DFT results

- C diffusion in fcc Cu along the Σ3 (112) symmetric tilt grain boundary with tilt axis [1-10]: RPBE (remark: the same calculation in r2SCAN missed its lab check) solute segregation energy from the preferred site in bulk copper (negative for binding) -0.40 eV